Computed values

zinc-blende SiGe, H_i-P_Si complex, an ordered alloy, charge +1, spin 1/2, about C3v symmetry, nucleus: Ge with 4 Si at 2.39 to 2.40 Å, 8.27 Å from the atom with the most spin, mean of 3 alike by HSE06 (remark: this charge is never the stable one; the isotropic part lacks core polarization) -> isotropic ⁷³Ge hyperfine coupling a -5.73 MHz, axial ⁷³Ge hyperfine coupling b (A∥ = a + 2b) -0.26 MHz
ditantalum carbide (space group P-3m1), Ag dissolved, rich limits set by the pure elements or spontaneous vacancies, ignoring other compounds by optB86b-vdW on r2SCAN geometries (remark: not checked against measurements; a lower, disordered structure isn't counted; this route is in doubt) -> equilibrium activation energy of diffusion as an interstitial, from its most stable site (Ta-rich) 6.95 eV, equilibrium activation energy of diffusion as an interstitial, from its most stable site (C-rich) 7.95 eV
gaseous La(SMe)3 by PBE0-D3(BJ) -> dipole moment 0.01 D, HOMO energy -6.58 eV, calculated HOMO-LUMO gap 4.70 eV, zero-point energy 303.0 kJ/mol, standard entropy at 298 K 479 J/(mol K), harmonic wavenumber of the strongest infrared band 319 cm-1
moly disilicide (space group I4/mmm), C11b structure, under a constant hydrostatic pressure of 8 GPa, in tension along [001], other stresses relaxed, stress and strain counted from the hydrostatic state by r2SCAN (remark: past the first instability in r2SCAN) -> shortest Mo-Si distance (among the unstrained crystal's neighbours, at the highest stress) 2.6 Å, longest Mo-Si distance (among the unstrained crystal's neighbours, at the highest stress) 3.21 Å, shortest Si-Si distance (among the unstrained crystal's neighbours, at the highest stress) 2.79 Å, longest Si-Si distance (among the unstrained crystal's neighbours, at the highest stress) 2.88 Å
gaseous GeH3(NEtMe), name: (ethylmethylamino)germane by ωB97X-D3(BJ) -> largest H-Ge-N angle 112 degrees
2H-MoSe2 (P63/mmc) with P on 2.08% of the Se sites (6.7×10²⁰ cm⁻³), bulk layered crystal, periodic array of neutral dopants, at the undoped r2SCAN+rVV10 lattice, site symmetry 3m by r2SCAN+rVV10 (remark: not checked against measurements) -> mean nearest-neighbor distance of P 2.413 Å, displacement of P from the lattice site 0.13 Å, mean nearest-neighbor distance of the replaced atom in the undoped host 2.530 Å
the gas-phase dissociative electron attachment e⁻ + ZnH(NMe2) → ZnH⁻ + NMe2 by r2SCAN-D4//ωB97X-D3(BJ) (remark: not checked against measurements) -> thermochemical threshold energy at 0 K 2.01 eV
freestanding ZrO2 membrane with (111) faces and 6 cation layers, derived from the polar oIII polymorph (Pca2_1), polar axis c, 1×2 cell, with 2 × (OH⁻ added on the positive face and H⁺ added on the negative face) per 92 Å² cell by PBEsol on r2SCAN+rVV10 geometries (remark: not checked against measurements) -> surface energy (mean of both faces, relative to the crystal and free H2O at 0 K) 0.93 J/m², energy relative to the bulk monoclinic (P21/c) phase and free H2O at 0 K 273.5 meV per cation, energy of the crystal that it was cut from relative to the bulk monoclinic (P21/c) phase 52.3 meV per cation, energy change from the bare film (per pair of charges put on the faces, taking up H2O, negative if favorable) -2.226 eV